Computed values

Task: estimate the r²SCAN result for K2NaCaF6 (Fm-3m) (at 6 gigapascals) (remark: without LO-TO splitting).
Answer: top optical phonon 531 cm⁻¹

Task: estimate the HSE06 result for MnCo (Pmma) (at 8 GPa) (remark: without LO-TO splitting).
Answer: top optical phonon 344 cm⁻¹